First-principles data

## orthorhombic ordered Ta0.5Nb0.5WS4 (No. 25), biaxial ε_∥ = +1.5%, (010) plane
PBE+D3(BJ) results
longest distance from Nb to its first shell of neighbours: 2.480 Å
strain normal to the (010) plane: -0.296 %